First-principles data

1. polar o-phase (Pca21) Hf0.5Zr0.5O2 (101) film with 8 layers of metal ions and vacuum on both sides, polar axis c, Hf and Zr in alternate planes, 1×2 cell, with 1 × (F⁻ added on the positive face and O replaced by F on the negative face) per 74 Å² cell: r²SCAN+rVV10 (remark: not checked against measurements) interlayer relaxation between cation layers 7 and 8 relative to the bulk (numbered from the positive polar surface) -10.4 %